DFT results

Formula & Symmetry & System & Functional & Remark & Conduction band minimum below the vacuum level [eV] \\
\hline
MgSiPAs & Cc & (010) surface, 4.1 Å film & mTASK & - & 3.67 \\
KLi2AsBr6(11-20) surface & R-3 & thickness t = 13.4 Å & r²SCAN & - & 3.98 \\
Li4CuNCl2(010) surface & Immm & thickness t = 14.7 Å & GGA-PBEsol & doubtful: the smearing may have much effect on the result & 1.77 \\
thallium hexafluorogermanate(110) surface & Fm-3m & thickness t = 12.0 Å & HSEsol & - & 2.69 \\
Rb2TeCl2Br4(101) surface & I4/m & thickness t = 12.2 Å & rev-vdW-DF2 & - & 4.04 \\
orthorhombic silver gallium sulfide(010) surface & - & thickness t = 11.9 Å & r2SCAN+D3(BJ)-ATM & - & 4.08 \\
KAuCl2(11-20) surface & P63/mmc & thickness t = 7.4 Å & WC & - & 1.82 \\
C3NH5Br & P-1 & freestanding sheet, 1-layer & rVV10 & - & 3.20 \\
SrSn2Se3(010) surface & Pmc21 & thickness t = 11.0 Å & HSE & - & 3.56 \\
Sb3AsS6 & Pmc21 & freestanding sheet, 2-layer & r2SCAN+D3(BJ) & doubtful & 4.64 \\
In2Ga6Se7S & - & freestanding sheet & PBEsol+D3(BJ) & doubtful & 3.88 \\
Li4SeO5 & C2/c & (001) surface, 3.9 Å film & DFT-LDA & - & 2.69 \\
Ba2SrGe6(100) surface & Immm & thickness t = 4.7 Å & HSE & doubtful: this k-mesh is coarse for a metal & 2.10 \\
Al5P2As2Sb(010) surface & Cm & thickness t = 4.0 Å & r²SCAN & - & 3.61 \\
Y3Sc2InN6(100) surface & C2/m & thickness t = 15.0 Å & HSE & - & 2.31 \\
AsSe2 & C2 & freestanding sheet, 2-layer & HSE03 & doubtful & 3.47 \\